Computed values

We ran PBEsol ΔSCF on r²SCAN+rVV10 geometries on a surface N atom (bonded to H and Si, and to Si of the adsorbate; accepting an H bond from N, donating an H bond to N; level with the adsorbate-free surface's top heavy atom) beside the adsorbed product of the step N-SiH(NMe2)2* + NH3 → N-SiH(NH2)(NMe2)* + HNMe2 (earlier: SiH(NMe2)3 binds at N-H and loses NMe2 as HNMe2) on β-Si3N4(0001) termination carrying 6.0 NH2 + 6.0 NH per nm² (coverage 0.67 per nm²) (remark: its lab check passed, but had no case like this; the product may have lower forms) and found that its N 1s core-level binding energy (CLBE, from the surface's pre-adsorption vacuum level, aligned to one measured peak) is 401.23 eV and its N 1s binding energy shift relative to the substrate peak is 0.68 eV.